At the HSE06 hybrid DFT level, Be substituting for C in 4H-SiC (at (0, 0, 0.19), Wyckoff 2a) (remark: further charges may be stable) shows a full width at half maximum of the emission band at 300 K for hole capture at charge -1 of 0.45 eV.
According to r2SCAN meta-GGA, the (001) surface of LaMn2Si2B [P4/mmm] (ending in La over Si) has a workfunction of 2.65 eV.
At the r2SCAN meta-GGA level, the (010) surface of CoNi7Si8 [P-1] (ending in Si over Ni, Si, Ni, Ni, Si and Co) shows a change in distance of the outermost Si atoms from the slab midplane on relaxation of -0.67 Å.
At the r²SCAN with HSE06 band edges level, F substituting for Se in CdAl4As4Se [R3m] (remark: further charges may be stable) shows a zero-phonon line energy E_ZPL for capture of a hole by the defect with charge 0 of 1.18 eV, a Franck–Condon shift for hole capture at charge 0 of 0.70 eV, an average phonon energy ⟨ħω⟩ for hole trapping at a defect of charge 0 of 15 meV, a lower bound on the electron–phonon coupling strength (Huang–Rhys S) for hole capture at defect charge 0 of 47.0, a ΔEb (classical, nonradiative hole capture, q = 0) of 0.08 eV and an emission peak energy for radiative hole capture in charge state 0 of 0.48 eV.
At the r²SCAN+rVV10 level, the (100) surface of Ba3Hf2S7 [I4/mmm] (ending in Ba3Hf2S7 over Ba3Hf2S7, from the bulk band edges) shows an EA of 3.98 eV.
According to HSE06 hybrid DFT, vanadium substituting for Zn in Ag2ZnIn2S5 [Cm] has a transition level ε(0/+) measured from the VBM of 0.90 eV and a transition level ε(0/+) measured down from the CBM of 0.34 eV.
At the HSE06 hybrid DFT level, the (310) Li3PO4 surface [Pnma] (2 Li (out of Li6P2O4) termination above O, O, Li4P2O4 (out of Li6P2O4) and O, from the bulk band edges) shows an EA of -0.63 eV.
At the r2SCAN meta-GGA level, y-Y2Si2O7 shows a NN Si–O separation of 1.61 Å and a NN Y–O separation of 2.24 Å.